DFT results

Q: What does r2SCAN give for the (110) Pd<sub>5</sub>Sn surface (C2/m, #12) (t<sub>film</sub> = 10.8 Å)?
A: The DOS near E<sub>F</sub> (about ±0.2 eV) is 0.652 states/eV per atom.